Computed values

PET-MAD-S 1.6 (machine-learned potential) gives MoTa4 (R-3m, #166) a formation energy from the elements of -0.09 eV per atom.
DFT-HSE06 predicts that a neutral B interstitial defect (B_{i}) in Ni3SrSi2 (P6_3/mmc, #194) (36-atom cell, from the pure elements) (remark: doubtful: it includes the strain energy of another functional's geometry) has an E_f of 1.70 eV.
DFT-PBEsol predicts that a Ge-for-Nb substitution (GeNb) (8-fold site) in Nb2TiMgO8 (C2, #5) (1 in 4) has a computed maximum gap around the Fermi energy of 2.691 eV and a computed occupied-unoccupied gap of 0.000 eV.
rVV10 gives a Cd-for-Cu substitution (CdCu) in Cu2LaSb2Se2O4 (Fmmm, #69) (1 in 6) (remark: doubtful: it relaxed to a cell whose proportions differ from the given one's by over 8%) a N(E) within ~0.4 eV of E_F of 0.234 states/eV per atom.